Simulation summary

## CeB6 (Pm-3m)
RPBE results
spin moment of Ce: 0.79 μB
experiment: ordered moment = 0.7 μB (CaB6 type, for Ce, 1.3 K)